trigonal ordered Mg0.5Zn0.5Se(11-20) slab (space group P3m1, no. 156), film thickness 6.2 Å by HSE06+D4 -> valence band maximum below the vacuum level 6.59 eV
tetragonal WMoCuAl5 (space group P4/mmm, no. 123) by PBEsol -> electronic DOS in a window of about ±0.4 eV centered on the Fermi energy 0.162 states/eV per atom
monoclinic Pb6S5Se(100) slab (space group C2/m, no. 12), film thickness 6.4 Å by MACE-MPA-0 (machine-learned potential) -> surface formation energy 0.48 J/m²
Na3As-type trisodium antimonide(0001) slab, film thickness 19.1 Å by HSE06@PBE -> computed direct gap Eg,dir 1.052 eV [measured: Na3Sb (hexagonal, P63/mmc): band gap 1.1 eV (n-type photocathode)]
orthorhombic HfZrSi2O8 (space group Imm2, no. 44) by PBE (remark: doubtful: it includes the strain energy of another functional's geometry) -> ΔEf -2.81 eV per atom
monoclinic InGaSc3AlN6 (space group Cm, no. 8) by PBEsol -> me* 0.30 m_0
Pt2GeSi (space group Pmn21), (100) surface, 3.6 Å film by PBE -> electronic DOS in a window of about ±0.2 eV centered on the Fermi energy 0.457 states/eV per atom
FeCl2 (space group P42/mnm), (100) surface, 11.9 Å film by LDA (remark: not the ground state) -> electronic DOS in a window of about ±0.2 eV centered on the Fermi energy 1.068 states/eV per atom, spin polarisation of the electronic states near the Fermi level -100 %, largest single-site spin moment (m_max) 3.550 μB
tetragonal zirconium oxide sulfide(100) slab, film thickness 5.4 Å by HSE06@PBE -> CBM depth below vacuum 3.48 eV
cubic cobalt metal (Co) (space group Fm-3m, no. 225), (111) surface, film thickness 8.0 Å by PBEsol -> magnetization M 1.68 μB per atom
1T-VTe2 (space group P-3m1) by LDA -> magnetization M 0.08 μB per atom
WTe2 (space group Pmn21), sheet, 1 layer by PBE+D3(BJ) -> energy of cleavage 0.58 J/m²
iridium dioxide (IrO2), film, in (001) orientation,, roughly 10 Å in thickness, outermost Ir sites occupied by Ge by PBE -> workfunction 5.92 eV
trigonal InGaSeTe (space group P3m1, no. 156), ultrathin sheet, 3-layer by PBE+D3(BJ) -> energy of cleavage 0.31 J/m²
hexagonal close-packed yttrium by r2SCAN (remark: doubtful) -> average band velocity magnitude at EF 2.884 10⁵ m/s
ordered Bi2Te1.5S1.5, ultrathin sheet by PBEsol -> CBM depth below vacuum 5.11 eV